Simulation summary

Compound & Space group & Theory & Mean Bader basin volume (Rb) [Å³] & Mean Bader basin volume (Au) [Å³] & Mean Bader basin volume (Br) [Å³] \\
\hline
Rb3AuBr6 & Immm & r²SCAN+rVV10 & 28.7 & 27.3 & 38.8 \\